Na3VO4 (trisodium vanadate) (Pmn2_1, #31) by r²SCAN → net moment 0.00 μB/atom
YAlF6 (R-3m, #166) by r²SCAN → net moment 0.00 μB/atom
LaAlSi3O9 (P-6c2) by r²SCAN → net moment 0.00 μB/atom
CsNO2 (caesium nitrite) (Cmcm, #63) by r²SCAN+rVV10 → net moment 0.00 μB/atom